Simulation summary

Within PET-MAD-S 1.6 (machine-learned potential), the Cd-Al compound Cd2Al (space group Immm) is found to have a volume of 20 Å³ per atom.
the Fe-Pd-Ni compound FePdNi6 (space group P-6m2) was studied in GGA-PBEsol, where its lattice constant a equals 5.017 Å, its lattice constant c equals 4.075 Å, its density equals 9.615 g/cm³ and its mean distance to the nearest neighbour equals 2.475 Å.
the strontium aluminum bromide SrAlBr6 (space group Fm-3m) was studied in DFT-LDA, where its energy of formation equals -1.4 eV per atom.
Within PET-OMAD-S (machine-learned potential), Ga2Al6P6BiSb (space group Cm) is found to have a volume of 22 Å³ per atom.
Within MACE-MPA-0 (machine-learned potential), the Ba-Ca-Sn compound BaCa2Sn (space group Cmcm) (remark: doubtful: it relaxed to a cell whose proportions differ from the given one's by over 8%) is found to have a bulk modulus of 24 GPa.
Within RPA@r2SCAN, Zr4WN4 (space group I4/m) is found to have an energy of formation of -1.5 eV per atom.
GaB4As3PSb (space group P1) ((100) plane strained biaxially by +1%) was studied in SevenNet-l3i5+D3(BJ) (machine-learned potential), where its volume equals 15 Å³ per atom.
Within MS-PBEl, WPS5 (space group C2/c) (remark: doubtful: it includes the strain energy of another functional's geometry) is found to have an energy of formation of -0.1 eV per atom.